formula, symmetry, theory, result
tetragonal Zn2InSn2, "P4/mbm, no. 127", r2SCAN meta-GGA, occupation n_5s per Sn atom 1.8; occupied Sn 5s band centre relative to EF -6.71 eV; occupation n_5p per Sn atom 2.7; occupied Sn 5p band centre relative to EF -3.23 eV
trigonal Ti8Al2C3N3, "P-3m1, no. 164", r2SCAN meta-GGA, occupation n_2p per N atom 4.2; occupied N 2p band centre relative to EF -5.50 eV
cubic CaYCuZn, "F-43m, no. 216", r2SCAN meta-GGA, occupation n_4d per Y atom 2.6; occupied Y 4d band centre relative to EF -1.58 eV; occupation n_3d per Cu atom 9.8; occupied Cu 3d band centre relative to EF -2.83 eV; occupation n_3d per Zn atom 10; occupied Zn 3d band centre relative to EF -7.25 eV
VO(HPO4)·4H2O, P-1, r2SCAN+U+rVV10, occupation n_3d per V atom 3.0; occupied V 3d band center relative to the valence band maximum -3.25 eV; occupation n_1s per H atom 0.4; occupied H 1s band center relative to the valence band maximum -8.38 eV; occupation n_3p per P atom 1.1; occupied P 3p band center relative to the valence band maximum -6.76 eV
orthorhombic SrAl3CmO7, "Cmm2, no. 35", r2SCAN meta-GGA, occupation n_3p per Al atom 0.7; occupied Al 3p band center relative to the valence band maximum -3.48 eV; Cm 6d electron count per atom (filled states) 1.1; center of gravity of occupied Cm 6d states relative to the valence band edge Ev -2.78 eV; Cm 5f electron count per atom (filled states) 7.1; center of gravity of occupied Cm 5f states relative to the valence band edge Ev -0.66 eV
Hf3Rh2CuGaAl2, Amm2, r2SCAN meta-GGA, occupation n_4s per Ga atom 1.1; occupied Ga 4s band centre relative to EF -7.07 eV; occupation n_4p per Ga atom 2.5; occupied Ga 4p band centre relative to EF -3.23 eV; occupation n_3p per Al atom 2.4; occupied Al 3p band centre relative to EF -3.24 eV
tetragonal Mg2Rh5GaB2, "P4/mbm, no. 127", r2SCAN meta-GGA, occupation n_4d per Rh atom 8.4; occupied Rh 4d band centre relative to EF -2.87 eV; occupation n_4s per Ga atom 1.1; occupied Ga 4s band centre relative to EF -7.34 eV; occupation n_4p per Ga atom 2.3; occupied Ga 4p band centre relative to EF -3.70 eV
tetragonal La4ScZn, "P4/mmm, no. 123", r2SCAN meta-GGA, occupation n_3d per Zn atom 9.9; occupied Zn 3d band centre relative to EF -7.18 eV